Crystal & System & Functional & Mean Bader net atomic charge on titanium [e] & Mean Bader net atomic charge on zirconium [e] & Mean Bader net atomic charge on oxygen [e] \\
\hline
monoclinic ZrO2, space group P21/c, with Ti substituted on 6.25% of the cation sublattice & Zr30Ti2O64 SQS supercell, one configuration, matched to the polar phase's (001) plane at +2% biaxial strain, own lowest-energy orientation & r²SCAN+rVV10 & 2.35 & 2.68 & -1.33 \\